Calculations on monoclinic AlGa<sub>4</sub>In<sub>3</sub>As<sub>8</sub> (space group Pm) with PET-OMAD-S (machine-learned potential) yield a θ<sub>D</sub> from elastic constants of 275.4 K.